KAsS₂ (R-3, #148)
functional: Boltzmann equation in r2SCAN+rVV10
mode-averaged phonon linewidth normalized by frequency at 300 K in r2SCAN with van der Waals corrections: 9.1 %

Ag₂Cd₃SiSe₆ (Cc, #9), temperature: 300
functional: Boltzmann equation in r2SCAN+rVV10
mode-averaged phonon linewidth normalized by frequency at 300 K in r2SCAN with van der Waals corrections: 10.3 %

zinc arsenide (Zn₃As₂) (I4₁/acd, #142), temperature: 300
functional: Boltzmann equation in r2SCAN+rVV10
mode-averaged phonon linewidth normalized by frequency at 300 K in r2SCAN with van der Waals corrections: 9.6 %

Sr₂Pr₃As₄Br (P6₃/mmc, #194), temperature: 300
functional: Boltzmann equation in r2SCAN+rVV10
mode-averaged phonon linewidth normalized by frequency at 300 K in r2SCAN with van der Waals corrections: 0.9 %
fraction of the phonon thermal conductivity carried by interband tunneling at 300 K (r2SCAN BTE): 4.39 %

Sr9Cd4Bi8Te (Pbam), temperature: 300
functional: Boltzmann equation in r2SCAN+rVV10
mode-averaged phonon linewidth normalized by frequency at 300 K in r2SCAN with van der Waals corrections: 3.6 %
off-diagonal share of the phonon thermal conductivity at 300 K (r2SCAN including dispersion interactions): 34 %

Sr₁₁GaBi₆Sb₃ (Iba2, #45), temperature: 300
functional: Boltzmann equation in r2SCAN+rVV10
mode-averaged phonon linewidth normalized by frequency at 300 K in r2SCAN with van der Waals corrections: 2.1 %
off-diagonal share of the phonon thermal conductivity at 300 K (r2SCAN including dispersion interactions): 32 %

Al₂WSiON₄ (P3m1, #156), temperature: 300
functional: Boltzmann equation in r2SCAN+rVV10
mode-averaged phonon linewidth normalized by frequency at 300 K in r2SCAN with van der Waals corrections: 0.2 %
fraction of the phonon thermal conductivity carried by interband tunneling at 300 K (r2SCAN BTE): 0.05 %

CuHg3GaTe5 (C2221), temperature: 300
functional: Boltzmann equation in r2SCAN+rVV10
mode-averaged phonon linewidth normalized by frequency at 300 K in r2SCAN with van der Waals corrections: 5.9 %
fraction of the phonon thermal conductivity carried by interband tunneling at 300 K (r2SCAN BTE): 16.80 %

Ba₉AgCd₄Sb₉ (Pmc2₁, #26), temperature: 300
functional: Boltzmann equation in r2SCAN+rVV10
mode-averaged phonon linewidth normalized by frequency at 300 K in r2SCAN with van der Waals corrections: 3.0 %

AgGa₃Te₅ (R3, #146), temperature: 300
functional: Boltzmann equation in r2SCAN+rVV10
mode-averaged phonon linewidth normalized by frequency at 300 K in r2SCAN with van der Waals corrections: 20.4 %

RbK₂AgAl₄O₈ (P2₁2₁2₁, #19), temperature: 300
functional: Boltzmann equation in r2SCAN+rVV10
mode-averaged phonon linewidth normalized by frequency at 300 K in r2SCAN with van der Waals corrections: 3.8 %
off-diagonal share of the phonon thermal conductivity at 300 K (r2SCAN including dispersion interactions): 59 %

Cs₂Hg₃Se₄ (Ibam, #72), temperature: 300
functional: Boltzmann equation in r2SCAN+rVV10
mode-averaged phonon linewidth normalized by frequency at 300 K in r2SCAN with van der Waals corrections: 8.2 %

InGa4S5 (Pnnm), temperature: 300
functional: Boltzmann equation in r2SCAN+rVV10
mode-averaged phonon linewidth normalized by frequency at 300 K in r2SCAN with van der Waals corrections: 0.7 %
fraction of the phonon thermal conductivity carried by interband tunneling at 300 K (r2SCAN BTE): 2.00 %

Cd4SiAs4 (P21), temperature: 300
functional: Boltzmann equation in r2SCAN+rVV10
mode-averaged phonon linewidth normalized by frequency at 300 K in r2SCAN with van der Waals corrections: 11.5 %

CsAgSiTe3 (P2221)
functional: Boltzmann equation in r2SCAN+rVV10
mode-averaged phonon linewidth normalized by frequency at 300 K in r2SCAN with van der Waals corrections: 16.1 %

Rb₂BaSnTe₄ (P2₁2₁2₁, #19), temperature: 300
functional: Boltzmann equation in r2SCAN+rVV10
mode-averaged phonon linewidth normalized by frequency at 300 K in r2SCAN with van der Waals corrections: 8.3 %

CdZn₂As₂ (P4₂/nmc, #137), temperature: 300
functional: Boltzmann equation in r2SCAN+rVV10
mode-averaged phonon linewidth normalized by frequency at 300 K in r2SCAN with van der Waals corrections: 8.9 %

Cs2SiTe3 (C2/m), temperature: 300
functional: Boltzmann equation in r2SCAN+rVV10
mode-averaged phonon linewidth normalized by frequency at 300 K in r2SCAN with van der Waals corrections: 9.0 %

AgGeSbO5 (Pna21), temperature: 300
functional: Boltzmann equation in r2SCAN+rVV10
mode-averaged phonon linewidth normalized by frequency at 300 K in r2SCAN with van der Waals corrections: 4.2 %
off-diagonal share of the phonon thermal conductivity at 300 K (r2SCAN including dispersion interactions): 63 %

AgAl(AsO₄)F (Pnna, #52), temperature: 300
functional: Boltzmann equation in r2SCAN+rVV10
mode-averaged phonon linewidth normalized by frequency at 300 K in r2SCAN with van der Waals corrections: 5.0 %
off-diagonal share of the phonon thermal conductivity at 300 K (r2SCAN including dispersion interactions): 52 %

HgZn₂Be₇Te₁₀ (P-4m2, #115), temperature: 300
functional: Boltzmann equation in r2SCAN+rVV10
mode-averaged phonon linewidth normalized by frequency at 300 K in r2SCAN with van der Waals corrections: 1.0 %
fraction of the phonon thermal conductivity carried by interband tunneling at 300 K (r2SCAN BTE): 1.98 %

Ba₂Pr₃As₄Br (R-3m, #166), temperature: 300
functional: Boltzmann equation in r2SCAN+rVV10
mode-averaged phonon linewidth normalized by frequency at 300 K in r2SCAN with van der Waals corrections: 0.8 %
fraction of the phonon thermal conductivity carried by interband tunneling at 300 K (r2SCAN BTE): 3.12 %

CdZn₂I₆ (Pc, #7), temperature: 300
functional: Boltzmann equation in r2SCAN+rVV10
mode-averaged phonon linewidth normalized by frequency at 300 K in r2SCAN with van der Waals corrections: 8.7 %

Cs₃NaAg₂Si₃Te₉ (P2₁3, #198), temperature: 300
functional: Boltzmann equation in r2SCAN+rVV10
mode-averaged phonon linewidth normalized by frequency at 300 K in r2SCAN with van der Waals corrections: 8.4 %